Computed values

| crystal | case | method | remark | result |
|---|---|---|---|---|
| wurtzite Al0.67Sc0.33N with Ca on 4.17% of the cation sites and O on 4.17% of the anion sites | stress-free, one quasi-random Al30Sc16Ca2N46O2 cell, uniform polarization reversal through the layered hexagonal structure | DFT (PBEsol) | not checked against measurements | polarization switching barrier 60.8 meV per formula unit; total energy change on polarization reversal with the dopant configuration frozen 5.4 meV per formula unit; half of the polarisation reversal 2P_s along the c-axis 98.4 μC/cm2 |
| polar orthorhombic (Pca21) HfO2 with Sm on 12.5% of the cation sites and compensating vacancies on 3.12% of the O sites | stress-free, one quasi-random Hf28Sm4O62 cell, uniform polarization reversal with the polar and spacer layers swapping roles | HSE06 on r²SCAN+rVV10 geometries | not checked against measurements | polarization switching barrier 47.2 meV per formula unit |